Calculated properties

Formula	Space group	Case	Method	Remark	Result
4H-silicon carbide	-	carbon interstitial complexed with substitutional vanadium on the silicon site, 4H polytype, charge +1, spin 1, on the quasi-cubic site of Si, about C3v symmetry, nucleus: Si with 4 C at 1.85 to 1.90 Å, 3.21 Å from the atom with the most spin, mean of 6 alike	DD-PBE0 on HSE06 geometries	the ground state is unsure	atomic spin population (Voronoi partitioning) 0.007 electrons
hafnium silicate	I4₁/amd, #141	V_{Hf}-Si_{Hf} pair, charge -1, spin 1/2, about C1 symmetry, nucleus: Si with 4 O at 1.62 to 1.63 Å, 3.49 Å from the atom with the most spin	HSE06	-	atomic spin population (Voronoi partitioning) 0.000 electrons
corundum (alumina)	-	F_{O}-F_{O} pair, charge +1, spin 1/2, about C2 symmetry, nucleus: F with 2 Al at 1.80 to 1.86 Å, part of the defect, 2.38 Å from the atom with the most spin, mean of 2 alike	r²SCAN on HSE06 geometries	this charge is never the stable one	atomic spin population (Voronoi partitioning) 0.125 electrons
C-type yttrium oxide	-	V_{Y}-V_{O} pair, charge -2, spin 1/2, on the Y site with 6 O at a mean 2.28 Å, about C1 symmetry, nucleus: Y with 5 O at 2.22 to 2.30 Å, 4.2 Å from the atom with the most spin	PBEsol on HSE06 geometries	-	atomic spin population (Voronoi partitioning) 0.246 electrons
hexagonal La2O3	P-3m1	interstitial O next to interstitial O, charge -1, spin 1/2, about C1 symmetry, nucleus: La with 8 O at 2.34 to 2.87 Å, 2.71 Å from the atom with the most spin	PBEsol on HSE06 geometries	this charge is never the stable one	atomic spin population (Voronoi partitioning) -0.003 electrons
m-hafnium oxide	-	W_{Hf}-Sr_{Hf} pair, charge -1, spin 1/2, about C1 symmetry, nucleus: Hf with 7 O at 2.06 to 2.26 Å, 3.45 Å from the atom with the most spin	HSE06	-	atomic spin population (Voronoi partitioning) 0.003 electrons; d-projected spin magnetization within the atom's PAW sphere 0.002 electrons
diamond cubic Si	Fd-3m	Ga on Si's site next to S on Si's site, charge 0, spin 1/2, about C3v symmetry, nucleus: Si with 4 Si at 2.36 Å, 4.5 Å from the atom with the most spin, mean of 3 alike	PBEsol on HSE06 geometries	probably depends on the cell's size	atomic spin population (Voronoi partitioning) 0.002 electrons
diamond-cubic germanium	Fd3̄m, #227	Co_{Ge}, at the measured lattice, charge 0, spin 1/2, about C3v symmetry, nucleus: Ge with 4 Ge at 2.45 to 2.47 Å, 3.97 Å from the atom with the most spin, mean of 6 alike	PBEsol on HSE06 geometries	another electronic state than HSE06's; may be spin-contaminated	atomic spin population (Voronoi partitioning) -0.006 electrons
wurtzite aluminum nitride	P6₃mc, #186	Y_{Al}-C_{N} pair, charge 0, spin 1/2, about C3v symmetry, nucleus: Y with 4 N at 2.16 to 2.98 Å and 1 C at 2.22 Å, part of the defect, 2.22 Å from the atom with the most spin	DD-PBE0 on HSE06 geometries	-	atomic spin population (Voronoi partitioning) 0.105 electrons
wurtzite gallium nitride	-	Mn_{Ga}-Ca_{Ga} pair, charge 0, spin 3/2, about Cs symmetry, nucleus: Ga with 4 N at 1.92 to 1.97 Å, 3.23 Å from the atom with the most spin, mean of 2 alike	HSE06	-	atomic spin population (Voronoi partitioning) 0.012 electrons; s-projected spin magnetization within the atom's PAW sphere 0.005 electrons; integrated p spin density inside the atomic PAW sphere 0.009 electrons
monoclinic ZrO2	P21/c	Si on Zr's site next to Si on Zr's site, charge -1, spin 1/2, about C1 symmetry, nucleus: Si with 6 O at 1.78 to 1.87 Å, part of the defect, 3.31 Å from the atom with the most spin	PBEsol on HSE06 geometries	this charge is never the stable one	atomic spin population (Voronoi partitioning) 0.014 electrons
beta-silicon nitride	-	Rh_{Si}, charge 0, spin 1/2, about Cs symmetry, nucleus: Rh with 4 N at 1.84 to 2.00 Å, part of the defect and with the most spin	HSE06	-	atomic spin population (Voronoi partitioning) 0.570 electrons; s-projected spin magnetization within the atom's PAW sphere 0.001 electrons; integrated p spin density inside the atomic PAW sphere 0.045 electrons; d-projected spin magnetization within the atom's PAW sphere 0.495 electrons; f-projected spin magnetization within the atom's PAW sphere 0.001 electrons
ordered Hf₀.₅Zr₀.₅O₂	Pc, #7	W_{Hf}-F_{O} pair, polar orthorhombic phase, Hf and Zr in alternate (001) planes, charge +1, spin 1, on the O site with 2 Hf and 1 Zr at a mean 2.11 Å, about C1 symmetry, nucleus: W with 6 O at 2.02 to 2.22 Å and 1 F at 2.14 Å, part of the defect and with the most spin	HSE06	-	atomic spin population (Voronoi partitioning) 1.530 electrons; s-projected spin magnetization within the atom's PAW sphere 0.069 electrons; integrated p spin density inside the atomic PAW sphere 0.006 electrons; d-projected spin magnetization within the atom's PAW sphere 1.466 electrons; f-projected spin magnetization within the atom's PAW sphere 0.001 electrons
monoclinic gallium oxide	-	S_{O}, charge +3, spin 1/2, on the O site with 3 Ga at a mean 1.91 Å, about C1 symmetry, nucleus: Ga with 5 O at 1.89 to 2.03 Å and 1 S at 2.51 Å, 2.51 Å from the atom with the most spin	PBEsol on HSE06 geometries	this charge is never the stable one	atomic spin population (Voronoi partitioning) 0.012 electrons
zinc blende Si₀.₅Ge₀.₅	-	Au_{Si}, an ordered alloy, charge +1, spin 1, about C1 symmetry, nucleus: Si with 4 Ge at 2.38 to 2.42 Å, 3.98 Å from the atom with the most spin	DD-PBE0 on HSE06 geometries	the ground state is unsure	atomic spin population (Voronoi partitioning) 0.028 electrons
C	Fd-3m	Be on C's site next to Mg on C's site, charge 0, spin 1, about C3v symmetry, nucleus: C with 4 C at 1.53 to 1.55 Å, 2.38 Å from the atom with the most spin, mean of 3 alike	r²SCAN on HSE06 geometries	-	atomic spin population (Voronoi partitioning) 0.032 electrons
cubic gallium phosphide	-	Hᵢ-V_{Ga} pair, charge 0, spin 1, about C3v symmetry, nucleus: P with 1 H at 1.41 Å and 3 Ga at 2.36 Å, 3.94 Å from the atom with the most spin	DD-PBE0 on HSE06 geometries	-	atomic spin population (Voronoi partitioning) 0.008 electrons